gas-phase reaction cod → cyclo[CH2CH2CHCHCH2CHCHCH] + H, cod: 1,5-cyclooctadiene
functional: a collision-limit estimate on CCSD(T)//PBE0-D3(BJ) with Lindemann falloff
remark: not checked against measurements
lg(k_upper / s⁻¹) at 300 °C, 100 Pa of N2: -15.3

β-Si3N4 (P6_3/m, No. 176), Sn_Si, neutral
functional: DFT-HSE06
remark: its small supercell probably lowers the symmetry
smallest eigenvalue of the on-site force-constant matrix of Sn: 27.7 eV/Å²
on-site IFC of Sn (intermediate axis): 32.5 eV/Å²
on-site spring constant k_max of tin in the direction of greatest stiffness: 37.6 eV/Å²